Calculated properties

| formula | symmetry | functional | ΔE<sub>f</sub> [eV/atom] |
|---|---|---|---|
| TlMg<sub>2</sub>OsO<sub>6</sub> | #5 | HSE06 hybrid DFT | -1.59 |